Simulation summary

Compound & Symmetry & System & Theory & Remark & Result \\
\hline
the gas-phase dissociation Cr(C6H6)(CO)2 → Cr(C6H6)(CO) + CO & - & - & r2SCAN-D4//ωB97X-D3(BJ) & not checked against measurements; a ground state's spin is unsure & bond dissociation energy at 0 K 1.88 eV \\
bare Ru(0001) & - & band of the antisymmetric C-H stretch of CH3 bonded to N (2 modes per cell) at the reacting site after the step SiMe3* → SiMe2* + Me* (earlier: SiMe3(NMe2) dissociates at its bond to NMe2), 1.0 nm² cell & DFT (PBEsol) & such values missed their lab check in r2SCAN+rVV10; the product may have lower forms & harmonic wavenumber (intensity-weighted mean) 2954 cm-1 \\
wurtzite GaN & P63mc & Fe on Ga's site next to In on Ga's site, net spin 4 μB at charge +1 and 5 μB at charge 0 & r2SCAN meta-GGA & from an extrapolated curve; such barriers missed their lab check, and real ones can be far lower & Marcus capture barrier (hole capture at charge 0) 0.06 eV \\
Pt in place of one Si atom 2.3 Å below the Mo/Si-terminated tetragonal MoSi2(110) surface & - & - & r2SCAN+rVV10 on rescaled rev-vdW-DF2 geometries & the same calculation in rev-vdW-DF2 missed its lab check on pure metals & substitution energy (Pt taken from solid Pt, Si returned to solid Si) 2.24 eV; segregation energy (from the like site 4.5 Å deep, negative if this site is favored) -0.28 eV \\
second transition state in the aqueous oxidation of the Ge-Si bond of GeH(SiH3)2-SiH3 (a cluster model of SiGe) by H2O2 with NH3 & - & 3 further explicit waters, etchant at 1 mol/L, its parts already together, multistep oxidation; at this point: Ge-O forms, Ge-Si breaks, O-O breaks and 2 H transfers & B3LYP-D4/C-PCM & - & Ge-Si distance (bond to the leaving group) 2.817 Å; magnitude of the imaginary frequency 250 cm-1; Ge-O distance (forming bond) 2.782 Å; angle between the forming bond and the bond to the leaving group 36 degrees \\
hydroxylated wz-ZnO ((10-10)) with surface densities of 3.0 terminal OH, 3.0 bridging OH and 3.0 H2O per nm² & - & reaction O-H* + WF6 → O-WF5* + HF (first ligand exchange), 1.34 nm² surface cell & transition-state theory on ωB97M-V//r2SCAN+rVV10 & r2SCAN+rVV10 missed its lab check on barriers; other bonds change too & log10 of the rate constant of crossing the barrier in s⁻¹ (from the adsorbed state, 100 °C) -3.9; log10 of the rate constant of crossing the barrier in s⁻¹ (from the adsorbed state, 200 °C) -0.3; log10 of the rate constant of crossing the barrier in s⁻¹ (from the adsorbed state, 300 °C) 2.0; log10 of the rate constant of crossing the barrier in s⁻¹ (from the adsorbed state, 400 °C) 3.7 \\
a-In-Zn-O (cation ratio In:Zn = 1:2) & - & In atom (bonded to 6 O; 3.95 Å from the defect) at an O vacancy (charge +2; the missing O was bonded to 2 In and 2 Zn; nearest metals In at 2.2 Å, Zn at 2.2 Å, In at 2.3 Å, Zn at 2.8 Å and Zn at 3.4 Å) & LAK on r2SCAN geometries & such values missed their lab check, which had only other elements; a learned potential made the glass & quadrupole coupling C_Q of ¹¹⁵In 337 MHz \\
H at an interstitial site in amorphous In-Ga-Zn oxide (In:Ga:Zn = 2:2:1 at. ratio) & - & mean over samples & HISS + transition-state theory with r2SCAN prefactors & a learned potential made the glass; the activation energy is too high, to judge by measurements & log10 of the defect's diffusivity in cm²/s (at 100 °C, Fermi level at the conduction band minimum, with trapping at charge -1) -19.4; log10 of the defect's diffusivity in cm²/s (at 200 °C, Fermi level at the conduction band minimum, with trapping at charge -1) -15.6; log10 of the defect's diffusivity in cm²/s (at 300 °C, Fermi level at the conduction band minimum, with trapping at charge -1) -13.1; log10 of the defect's diffusivity in cm²/s (at 400 °C, Fermi level at the conduction band minimum, with trapping at charge -1) -11.3 \\
amorphous In-Zn oxide (In:Zn = 5:1) & - & In atom (bonded to 6 O at 2.09 to 2.49 Å), defect-free, quenched sample 5 & HSE06 on r2SCAN geometries & such values missed their lab check, which had only other elements; a learned potential made the glass & quadrupole coupling C_Q of ¹¹⁵In -193 MHz \\
monoclinic HfO2 & - & In at the Hf position neighboring S at the O position (InHf–SO), charge 0, spin 1/2, on the O site with 3 Hf at a mean 2.08 Å, about C1 symmetry, nucleus: S with 1 In at 2.36 Å, 2 O at 2.36 to 2.62 Å and 3 Hf at 2.46 to 2.84 Å, part of the defect and with the most spin & r2SCAN on HSE06 geometries & this charge is never the stable one & quadrupole coupling eQVzz/h of ³³S -27.3 MHz; net spin on the atom (in its Voronoi cell) 0.464 electrons \\
decomposition of adsorbed CF3C(O)2CC(CF3)O to adsorbed CC(CF3)O and adsorbed CF3C(O)O on the Ir(100) surface & - & - & r2SCAN+rVV10//rev-vdW-DF2 & the same calculation in rev-vdW-DF2 missed its lab check & activation barrier from the adsorbed reactant 0.53 eV \\
the reaction Rh(acac)(CO)2* → Rh(CO)2* + acac* on Rh(111) precovered with 6.4 CH3 per nm² & - & 1.57 nm² cell, acac: acetylacetonate & RPBE//rev-vdW-DF2 & DFT didn't follow the whole path & activation barrier from the adsorbed reactant 4.16 eV; energy of the transition state less that on the clean surface, both relative to the gas 3.69 eV \\
am-SiO2 with 4.1 F per nm² of surface & - & etch step (*O)SiF3 + H(g) → *O• + SiHF3(g) (H• breaking the last Si-O back bond, from the Si side; once the site has reacted with 2 HF), initial bond lengths at one Si site: Si–F 1.56, 1.57, 1.57 Å, Si–O 1.60 Å, cell area 1.45 nm² & transition-state theory on r2SCAN+rVV10 & this method missed its lab check on barriers; one patch of a glass that a learned potential made; one site of one small amorphous model; other bonds change too; semilocal DFT tends to lower or remove radicals' barriers; the products lie above the transition state; the surface is metastable, as it has a lower form & log10 of the rate of crossing the barrier in s⁻¹ (from the gas at 1 Torr, per free site, 25 °C) -28.0; log10 of the rate of crossing the barrier in s⁻¹ (from the gas at 1 Torr, per free site, 250 °C) -13.8; log10 of the rate of crossing the barrier in s⁻¹ (from the gas at 1 Torr, per free site, 600 °C) -6.3 \\
borosilicate glass with four B to 15 Si (modelled as Si30B8O72) & - & one He atom, at one cell's bottleneck, in a ring of 8 Si, 2 B and 10 O atoms, centred 1.99 Å from the nearest atom of the undisturbed glass, closest contact He to O 2.23 Å, at the transition state & r2SCAN+rVV10 & the glass is a bond-switching model & harmonic wavenumber of the guest with the glass held still (highest mode) 530 cm-1; harmonic wavenumber of the guest with the glass held still (2nd highest mode) 210 cm-1 \\
4H-SiC & P6_3mc & Mg at the Si position neighboring Sc at the Si position (MgSi–ScSi), 4H polytype, charge 0, spin 3/2, on the hexagonal site of Si and the quasi-cubic site of Si, about Cs symmetry, nucleus: Si with 4 C at 1.82 to 1.89 Å, 1.82 Å from the atom with the most spin, mean of 2 alike & r2SCAN on HSE06 geometries & the ground state is unsure & net spin on the atom (in its Voronoi cell) 0.002 electrons \\
rhombohedral BaTiO3 & - & Ir at the Ti position (IrTi) & DD-RSH-CAM & spin-orbit coupling matters here, and is left out; less sure for a partly filled d or f shell & transition level above valence band (+4/+3) 0.64 eV; transition level below conduction band (+4/+3) 4.55 eV; transition level above valence band (+3/+2) 0.88 eV; transition level below conduction band (+3/+2) 4.31 eV; transition level above valence band (+2/+1) 1.98 eV; transition level below conduction band (+2/+1) 3.21 eV \\
In-Ga-Zn oxide (amorphous, 10:1:1 metal atomic ratio) & - & In atom (bonded to 6 O; 3.82 Å from the defect) at an O vacancy holding one H (charge +1; as H on metal; the missing O was bonded to 1 In, 1 Ga and 1 Zn; nearest metals Ga at 1.8 Å, Zn at 2.0 Å, In at 2.2 Å, In at 3.3 Å and In at 3.7 Å) & r2SCAN meta-GGA & such values missed their lab check, which had only other elements; a learned potential made the glass; the structure isn't a minimum in HSE06 & quadrupole coupling C_Q of ¹¹⁵In 288 MHz; field-gradient asymmetry η 0.11 \\
In-Ga-Zn oxide (amorphous, 1:3:2 metal atomic ratio) & - & Zn atom (bonded to 4 O; 3.38 Å from the defect) at interstitial H (charge +1; as a hydroxyl; nearest metals Ga at 2.3 Å, Ga at 2.4 Å, Zn at 2.5 Å, Zn at 2.9 Å and Ga at 3.1 Å) & r2SCAN meta-GGA & not checked against measurements; a learned potential made the glass; includes a lasting rearrangement of the glass; without the cell's charged background, about 0.2 eV higher per unit of positive charge; with the core hole its sign may differ & initial-state Zn 1s binding-energy shift (relative to its element's mean in the defect-free film) 0.02 eV; initial-state Zn 1s binding-energy shift (relative to the same atom without the defect) 0.00 eV \\
the reaction SiCl2F* → SiClF* + Cl* on Co/Si-terminated CoSi2(110) & - & - & harmonic transition-state theory on r2SCAN+rVV10//rev-vdW-DF2 & the same calculation in rev-vdW-DF2 missed its lab check on barriers & log10 of the forward rate constant in s⁻¹ (200 °C) 11.2; log10 of the forward rate constant in s⁻¹ (300 °C) 11.4; log10 of the forward rate constant in s⁻¹ (400 °C) 11.6; log10 of the backward rate constant in s⁻¹ (300 °C, per site at unit coverages) 11.1 \\
a-Ga-Zn-O (cation ratio Ga:Zn = 1:1) & - & hydroxyl's O at interstitial H (charge -1; with two electrons trapped on metals) & r2SCAN meta-GGA & such values missed their lab check; a learned potential made the glass; some sites may ionize in a larger cell; most sites include a lasting rearrangement of the glass & size of the quadrupole coupling C_Q of ¹⁷O (mean over 33 sites) 5.54 MHz; size of the quadrupole coupling C_Q of ¹⁷O (lowest of 33 sites) 2.77 MHz; size of the quadrupole coupling C_Q of ¹⁷O (highest of 33 sites) 7.21 MHz; scatter (1σ) of the size of the quadrupole coupling C_Q of ¹⁷O (over 33 sites) 1.27 MHz; size of the quadrupole coupling C_Q of ¹⁷O (mean over the 12 sites where it's bonded to 1 Ga and 1 Zn) 6.15 MHz; size of the quadrupole coupling C_Q of ¹⁷O (mean over the 8 sites where it's bonded to 1 Ga and 2 Zn) 5.15 MHz \\
AlI3 on aluminum-terminated D0₂₃-structured ZrAl3(110) & - & - & detailed balance with unit sticking on r2SCAN+rVV10//rev-vdW-DF2 & the same calculation in rev-vdW-DF2 missed its lab check on binding energies; some starts fell apart, so it may be short-lived & log10 of the desorption rate constant in s⁻¹ (200 °C) -9.8; log10 of the desorption rate constant in s⁻¹ (300 °C) -5.2; log10 of the desorption rate constant in s⁻¹ (400 °C) -2.0 \\
Pca2₁ HfO2 with 6.25% Gd on cation sites, compensated by vacancies on 1.56% of O sites & - & (111) film, biaxial strain ε = +3%, one Hf30Gd2O63 quasirandom cell, lowest-lying unconstrained +P to −P path found, 32 f.u. & DFT (PBEsol) & not checked against measurements & switching barrier 20.3 meV per formula unit \\
bare Si0.5Ge0.5(100), with buckled dimers (p(2×2)) & - & F atom (in F3S; bonded to S; F-S 1.60 Å) of reacted SF6 (split into F3S (on Ge), F (on Ge) and 2 × F (on Si)), coverage 0.82 per nm² & HSE06 ΔSCF on r2SCAN+rVV10 geometries & not checked against measurements; one random arrangement of the alloy; other products may be lower; less sure, as electrons probably drifted into a level that the hole pulls down & core-level F 1s binding-energy shift (relative to F bonded to S in gaseous SF6) -3.86 eV \\
hexagonal La2O3 & P-3m1 & F at the O position neighboring an O vacancy (FO–VO), charge -1, spin 1, on the O site with 6 La at a mean 2.73 Å and the O site with 4 La at a mean 2.39 Å, about Cs symmetry, nucleus: La with 7 O at 2.32 to 2.75 Å, 6.62 Å from the atom with the most spin, mean of 2 alike & PBEsol on HSE06 geometries & hardly checked against measurements for such a metal; the orbital term is left out, and may be large; the isotropic part lacks core polarization & isotropic ¹³⁹La hyperfine coupling a 8.52 MHz; axial ¹³⁹La hyperfine coupling b (A∥ = a + 2b) -0.17 MHz \\